Calculated properties

GdF3 (Pnma), (100) surface, 9.8 Å film by DFT (r2SCAN) → magnetization M 1.75 Bohr magnetons per atom
HfTi$_{2}$GeO$_{8}$ (#6) by GW (G0W0@r²SCAN) → calculated widest band gap in the vicinity of the Fermi level 5.247 eV, calculated energy gap between occupied and unoccupied states 5.247 eV
Ba$_{6}$Ni$_{5}$O$_{15}$ (#155) by DFT (PBEsol) → maximum local spin moment 1.510 μ_B
Al$_{2}$Co$_{2}$Ni$_{2}$CuAg (#65) by HSE03 → DOS within ~0.4 eV of E$_{F}$ 0.346 states/eV per atom, spin polarization P close to the Fermi level -5.81 %, maximum local spin moment 1.930 μ_B
(010) HfSb$_{2}$ surface (#58), 3.7 Å thick layer by rev-vdW-DF2 (remark: doubtful) → DOS within ~0.2 eV of E$_{F}$ 1.001 states/eV per atom
(101) La$_{2}$Rh$_{2}$Pd surface (#127), 5.1 Å thick layer by DFT (PBEsol) → E$_{surf}$ 1.13 J/m2
Ir$_{4}$Rh$_{6}$Ni$_{3}$Pt (#1) by DFT (r2SCAN) → ρ$_{calc}$ 15.60 g/cm3, ⟨d$_{NN}$⟩ 2.615 Å, lattice parameter a 4.616 Å, b-axis lattice constant 7.040 Å, lattice parameter c 7.047 Å, average bond length from Pt to its 12 closest atoms 2.692 Å
(10$\bar{1}$0) MgIn$_{2}$P$_{2}$ surface (#194), 13.6 Å thick layer by hybrid DFT (HSE06) (remark: doubtful: it includes the strain energy of another functional's geometry) → E$_{surf}$ 1.21 J/m2
(10$\bar{1}$0) Sc$_{6}$Sn$_{2}$Si surface (#189), 19.9 Å thick layer by hybrid DFT (HSE06) (remark: doubtful: it includes the strain energy of another functional's geometry) → E$_{surf}$ 1.38 J/m2
W5MoIr5Cu (Pm), Ta substituting for W (site 5 of 5), 1 in 10 by DFT-LDA (remark: doubtful: it includes the strain energy of another functional's geometry) → ΔE$_{sub}$ -0.54 eV
(11$\bar{2}$0) SrMgZn$_{2}$Ge$_{2}$ surface (#164), 8.6 Å thick layer by r²SCAN+SOC (remark: doubtful: it includes the strain energy of another functional's geometry) → E$_{surf}$ 0.67 J/m2
(010) Al$_{4}$GaP$_{3}$As$_{2}$ surface (#8), 3.9 Å thick layer by hybrid DFT (HSE06) → E$_{vac}$ − E$_{CBM}$ 3.46 eV
HfZr$_{2}$C$_{2}$N (#156), neutral interstitial O ($\mathrm{O_{i}}$), pure-element reservoirs, 24-atom supercell by hybrid DFT (HSE06) (remark: doubtful: it includes the strain energy of another functional's geometry) → E$_{f}$ 0.05 eV
(100) Cs$_{2}$SrPb$_{2}$Se$_{4}$ surface (#12), 8.3 Å thick layer by DFT (r2SCAN) → E$_{surf}$ 0.14 J/m2
Sc10In3Te3 (P-62m), neutral Sc vacancy (next to 3 In, 10 Sc and 2 Te), 32-atom cell by r²SCAN+rVV10 → DOS within ~0.4 eV of E$_{F}$ 0.829 states/eV per atom
(11$\bar{2}$0) CoPd$_{3}$Ni$_{3}$ surface (#160), 5.2 Å thick layer by DFT (PBEsol) → E$_{surf}$ 2.13 J/m2
Hf4TiS4Se6 (P3m1), neutral Se interstitial, 45-atom cell, from the pure elements by HSE06+D3(BJ) (remark: doubtful: it includes the strain energy of another functional's geometry) → E$_{f}$ 1.47 eV
(001) Ba$_{2}$PN$_{3}$ surface (#2), 6.3 Å thick layer by DFT (r2SCAN) → E$_{vac}$ − E$_{CBM}$ 0.57 eV
RbNbCl6 (R-3m), (11-20) surface, 14.4 Å film by OFR2 → ionization potential (IP) 7.29 eV
(110) TiTaWAl surface (#99), 11.5 Å thick layer by DFT (PBEsol) → E$_{vac}$ − E$_{F}$ 4.87 eV
BaPdAs (P-6m2), (11-20) surface, 10.8 Å film by PBEsol+SOC → E$_{surf}$ 0.90 J/m2
YCuSe$_{2}$ (#14), Y-site Zr ($\mathrm{Zr_{Y}}$), 1 out of 8 by HISS (remark: doubtful) → calculated widest band gap in the vicinity of the Fermi level 1.389 eV
Sc$_{6}$O$_{5}$ (#12) by DFT (PBEsol) → DOS within ~0.4 eV of E$_{F}$ 0.464 states/eV per atom
W$_{6}$Mo$_{3}$Cr$_{3}$C$_{2}$N$_{10}$ (#8) by DFT (r2SCAN) (remark: doubtful: the cells may be in different spin or electronic states, so their differences needn't come from the stated change) → DOS within ~0.4 eV of E$_{F}$ 0.448 states/eV per atom, ΔE$_{mix}$ vs. P$\bar{6}$2m W$_{2}$MoCrN$_{4}$ and P$\bar{6}$2m W$_{2}$MoCrC$_{4}$ -2.675 meV/atom
Fe4Co3Ni (Pmmm), neutral Co vacancy (14-fold site), 32-atom cell, from the pure elements by DFT (r2SCAN) → E$_{f}$ 1.85 eV
Ti$_{2}$AgAl$_{3}$ (#38), neutral Ag-on-Al antisite ($\mathrm{Ag_{Al}}$) (site 2 of 3), 36-atom host supercell by DFT (r2SCAN) → average nearest-neighbor outward relaxation at the defect site 0.014 Å, maximum displacement of a host atom from its unrelaxed position 0.115 Å
(11$\bar{2}$0) Mg$_{2}$Cd$_{3}$S$_{3}$Te$_{2}$ surface (#160), 8.5 Å thick layer by hybrid DFT (HSE06) → calculated min. direct gap 2.418 eV
(101) Ti$_{2}$Cr surface (#139), 14.5 Å thick layer by hybrid DFT (HSE06) → DOS within ~0.2 eV of E$_{F}$ 0.872 states/eV per atom
SrLaFeSnO$_{6}$ (#7), Fe-site Zn ($\mathrm{Zn_{Fe}}$), 1 out of 4 by r²SCAN+rVV10 (remark: not the ground state) → net μ$_{spin}$ per cell 14 μ_B, maximum local spin moment 3.902 μ_B
SnGeSb$_{4}$Te$_{8}$, Te-site As ($\mathrm{As_{Te}}$) (site 1 of 4) in a sheet, 1 out of 16 by DFT (r2SCAN) (remark: doubtful) → ΔE$_{sub}$ 0.90 eV
Li5ReN4 (Pmmn), (010) surface, 13.4 Å film by DFT (PBEsol) → E$_{surf}$ 0.98 J/m2
Fr$_{2}$AgF$_{6}$ (#225), neutral Ag vacancy ($\mathrm{V_{Ag}}$), pure-element reservoirs, 36-atom supercell by r²SCAN-L (remark: doubtful: it includes the strain energy of another functional's geometry) → E$_{f}$ 7.24 eV